Simulation summary

At the LC-ωPBE-D3(BJ)/SMD//B3LYP-D4 level, aqueous-phase OH⁻-induced scission of the silicon–nitrogen bond in SiH(NH₂)₂-NHSiH₃ (a cluster representing hydrogen-rich nitride or polysilazane) (3 added explicit waters, c(etchant) = 1 mol/L, along the associative path) (remark: this method missed its lab check; ωB97M-V's Si-N barriers are far below those from measured etch rates) shows an effective activation Gibbs energy at 25 °C (maximum rise above the lowest preceding minimum, reactants included) of 60.1 kJ/mol and a log10 of the reaction rate per bond in 1/s from the Eyring equation at 25 °C with 1 M etchant of 2.3.

At the r2SCAN+rVV10 level, bis(cyclopentadienyl)cobalt adsorbed on a full inhibitor layer of acetylacetone (enol) (bound by Hacac → C5H7O2* + ½ H2; 2.7 per nm²) on clean copper (111) surface (surface cell area 1.48 nm²) (remark: the inhibitors move aside, over an unknown barrier) shows a minimum C(molecule)–Cu(surface) distance of 2.44 angstrom, a vertical distance of the precursor's Co above the undisturbed layer's highest heavy atom of 0.6 angstrom and a net Bader charge of the adsorbed molecule of 0.10 e.

At the r2SCAN+rVV10 level, CoCp2 adsorbed on bare C54-TiSi2(001) (molecularly adsorbed at 0.64 per nm²) (remark: partly dissociated, with a bond stretched by over 18%; the thin slab distorts; the surface is metastable, as it has a lower form) shows a largest change in carbon-hydrogen bond length on adsorption of 0.036 angstrom.

According to r²SCAN, the junction of face-centered cubic copper (111) with RuAl(110) in the CsCl structure (written bottom/top, 12:5 surface unit cells matched, mismatch strain up to 1.9%, each crystal twisted by 5° from the previous one (close-packed rows)) (remark: an idealized interface) has a net Bader charge per unit area of the lower Cu of -2.1 e/nm² and a net areal Bader charge of the upper RuAl layer of 2.1 e/nm².

According to r2SCAN on HSE06 geometries, the aluminum–boron complex (Al_{Si}–B_{Si}) in quartz (SiO₂) [P3₂21] (charge -1, spin 1/2, about C1 symmetry, nucleus: O with 1 B at 1.44 Å and 1 Si at 1.60 Å, 2.3 Å from the atom with the most spin) (remark: HSE06, which gave the structure, may spread the hole too far) has a quadrupolar coupling constant χ of oxygen-17 of -5.40 MHz and a spin density integrated over the atom's Voronoi cell of 0.101 electrons.

According to r2SCAN on r2SCAN+rVV10 geometries, one Ne atom in Si2N2O (amorphous) (one cell's permeation bottleneck, inside a 5 Si/4 N/1 O ring, center 2.07 Å from the nearest original glass atom position, tightest contact 2.31 Å from Ne to N) (remark: not checked against measurements; a learned potential made the glass) has an overall permeation barrier along the optimal minimum-energy path (MEP) through the glass, referenced to the isolated gas species of 1.88 eV and a diffusion barrier (highest point on the lowest-barrier path through the glass, relative to the lowest-energy site) of 1.79 eV.

According to r²SCAN, a Zn atom (bonded to 4 O; 2.45 Å from the defect) at an O vacancy holding one H (charge +1; as H on metal; the missing O was bonded to 1 In, 1 Ga and 2 Zn; nearest metals Ga at 1.9 Å, In at 2.2 Å, Zn at 2.3 Å, Zn at 2.5 Å and Zn at 3.6 Å) in a-InGaZnO₄ obtained at a quenching rate of 270 K ps⁻¹ (remark: such values missed their lab check; a learned potential made the glass; includes a lasting rearrangement of the glass; the sign means little, as η is near 1) has a ⁶⁷Zn NMR quadrupolar coupling parameter C_Q of 21.1 MHz and an electric field gradient asymmetry parameter of 0.94.

At the scalar-relativistic r2SCAN level, an isolated pair of neutral He and S atoms (lowest electronic state found, positive if the S end is positive) shows a dipole moment function μ(R) at R = 2 Å of -0.50 D, a dipole moment function μ(R) at R = 2.2 Å of -0.32 D, a dipole moment function μ(R) at R = 2.4 Å of -0.20 D, a dipole moment function μ(R) at R = 2.6 Å of -0.13 D and a dipole moment function μ(R) at R = 2.8 Å of -0.08 D.

At the LC-ωPBE-D3(BJ)/SMD//B3LYP-D4 with no outer waters level, the aqueous conversion of [Ni(C2H3O2)(OH)(H2O)4] (octahedral, triplet, ligand bound by 1 carboxyl O) to [Ni(C2H3O2)(OH)(H2O)3] (square pyramidal, triplet, ligand bound by 1 carboxyl O) (balanced by liquid water; ligand, in any protonation state: acetate) (remark: not checked against measurements) shows a standard Gibbs free energy change at 25 °C of 4.6 kJ/mol.

At the harmonic transition-state theory on rev-vdW-DF2 level, the reaction CHCCHCHC* → CHCCH* + CHC* on N-terminated ε-TaN(10-11) (remark: this method missed its lab check on barriers; the barrier may be far too high, as the path may not begin at the reactant's lowest pose) shows a log10 of the forward rate coefficient in s⁻¹ at 200 °C of -0.7, a log10 of the forward rate coefficient in s⁻¹ at 300 °C of 1.7, a log10 of the forward rate coefficient in s⁻¹ at 400 °C of 3.4 and a log10(k_rev/s⁻¹) at 300 °C, per site at unit coverages of -1.5.

At the PBEsol level, an isolated Ir adatom on Ir(111) with 0.25 ML of Al substituted into the surface layer (remark: the same calculation in r2SCAN+rVV10 missed its lab check on metal adatoms; the added element's arrangement is assumed) shows an adatom adsorption energy E_ads (gas-phase atom as zero, negative if bound) of -6.411 eV.

According to r2SCAN+rVV10, one H2O molecule in amorphous phase of HfAl₂O₅ (most stable site in a single supercell, center 2.26 Å from the nearest unperturbed host atom, shortest guest–host distance d(H–O) = 1.36 Å, static) (remark: a learned potential made the glass; for the intact gas, which may also react with the glass) has a harmonic vibrational frequency of the guest's 7th highest mode with the glass atoms frozen of 530 1/cm, a harmonic vibrational frequency of the guest's 8th highest mode with the glass atoms frozen of 360 1/cm and a harmonic vibrational frequency of the guest's 9th highest mode with the glass atoms frozen of 310 1/cm.

At the HSE06 ΔSCF on r2SCAN+rVV10 geometries level, a C atom (bonded to 2 H, C and In; one of 3 alike) of gaseous triethylindium (InEt3) (isolated-molecule calculation) (remark: its lab check passed, but lacked some of these elements) shows a binding energy Eb of the carbon 1s level with respect to the vacuum level on a scale anchored to one measured peak of 289.31 eV and a C 1s core-level shift with respect to C bound to 4 H atoms in gaseous CH₄ of -1.53 eV.

At the r²SCAN level, W at the Σ3 (112)[1-10] symmetric tilt grain boundary in bcc Mo (one solute atom per 0.73 nm²) (remark: not checked against measurements) shows a free-surface segregation energy, ΔE_seg^FS, relative to substitutional solute in bulk Mo, for the lowest-energy site on either fracture surface (negative = segregation favored) of 0.01 eV.

According to rev-vdW-DF2, the reaction Rh(acac)(CO)2* + O* → Rh(CO)2* + CH3C(O)2CHC(CH3)O* on Rh(111) (acac: acetylacetonate) (remark: this method puts whole depositions too far uphill) has an energy of reaction with all species adsorbed separately of 1.10 eV.

According to ωB97M-V/SMD//B3LYP-D4 with 12 explicit outer waters, the reaction of [HfF(OH)₅]²⁻ with HF in water to give [HfF₂(OH)₄]²⁻ and H₂O (remark: not checked against measurements, and ωB97M-V/SMD's mean absolute error on binding constants is 1.8 log units) has a log K at 25 °C of 7.9 and a standard reaction Gibbs energy at 25 °C of -44.8 kJ/mol.

According to r²SCAN, vanadium on the hafnium site in monoclinic HfO₂ (total spin moment of 0 μB in the +1 charge state and 1 μB in the 0 charge state) (remark: such values missed their lab check) has an energy released on relaxing charge state +1 from the equilibrium geometry of charge state 0 to its own of 0.84 eV, a Huang–Rhys factor S for relaxation in charge state +1 from the geometry of charge state 0 of 20, an accepting-mode phonon energy ħΩ for charge state +1, along the +1/0 configuration coordinate of 34 meV, an energy released on relaxing charge state 0 from the equilibrium geometry of charge state +1 to its own of 0.96 eV, a Huang–Rhys factor S for relaxation in charge state 0 from the geometry of charge state +1 of 23 and an accepting-mode phonon energy ħΩ for charge state 0, along the +1/0 configuration coordinate of 35 meV.

At the r²SCAN level, an O atom (bonded to 2 In and 1 Ga at 1.93 to 2.21 Å) in amorphous multicomponent oxide with In, Ga and Zn cations in a mole ratio of 1:2:1 (defect-free quenched configuration #1) (remark: such values missed their lab check; a learned potential made the glass; the sign means little, as η is near 1) shows an electric quadrupole coupling constant C_Q of the O-17 nucleus of -3.31 MHz and an electric field gradient asymmetry parameter of 0.98.

At the PBEsol level, Ga-doped rutile TiO₂ with 2 Ga replacing Ti and 1 O vacancy per 8 formula units (lowest-energy config. found, fully strained (101) epi film on MoO₂, SG P1) (remark: not checked against measurements; for one orientation of the dopants) shows a lowest optical phonon frequency ω(Γ) for the 23-atom cell with no LO-TO correction of 71 1/cm and a maximum optical phonon frequency at Γ (23-atom cell, LO–TO splitting neglected) of 834 1/cm.

According to RPBE//rev-vdW-DF2, the reaction Ru(C2H5)Cp(CO)2* → Ru(C2H4)Cp(CO)2* + H* on Ru(0001) precovered with 5.0 O per nm² (1.59 nm² cell) has a transition-state energy relative to the gas-phase reactant of 1.52 eV and a ΔETS relative to the clean surface (gas-phase reference for both) of 0.88 eV.

At the PW6B95-D3(BJ)//ωB97X-D3(BJ) level, the gas-phase reaction Hf(CH3)2Cp2 + SiH3OH → Hf(OSiH3)(CH3)Cp2 + CH4 (second reactant: a molecular model of a lone silanol, in its smallest model; surface modeled: silica) (remark: not checked against measurements) shows an activation enthalpy at 298 K relative to the separated reactants on the singlet surface of 6.5 kJ/mol.

At the r2SCAN+rVV10 level, the reaction N-H* + Hf(OtBu)4 → N-Hf(OtBu)3* + tBuOH (Hf(OtBu)4 = tetrakis(tert-butoxo)hafnium) at a full inhibitor layer of acetic acid (bound by AcOH + NH2* → C2H3O2* + NH3; 4.3 per nm²), less one molecule per cell, on a-Si₃N₄ with 4.3 NH₂/nm² and 4.3 NH/nm² (surface cell area 1.16 nm²) (remark: one patch of a glass that a learned potential made; the slab has a lower form) shows a q_Bader of the reacting N atom at the transition state of -2.24 e, a q_Bader of the reacting H atom at the transition state of 0.63 e, a q_Bader of the reacting Hf atom at the transition state of 2.64 e and a q_Bader of the reacting O atom at the transition state of -1.24 e.

At the dielectric-dependent range-separated hybrid r2SCAN level, the OH-on-S defect in unsupported monolayer GaS shows a stable charge state at midgap Fermi level of 1 e, a most positive thermodynamically stable charge of 1 e and a minimum stable defect charge q_min of -1 e.

According to BEEF-vdW on rescaled rev-vdW-DF2 geometries, a ferromagnetic Ni(100) slab with one Cu-for-Ni substitution 1.7 Å below the surface (remark: the same calculation in rev-vdW-DF2 missed its lab check on pure metals) has an energy to replace one nickel atom with copper, using solid copper and ferromagnetic solid nickel as reservoirs of 0.20 eV and a segregation energy relative to the equivalent site 5.2 Å below the surface (negative if this site is favored) of 0.06 eV.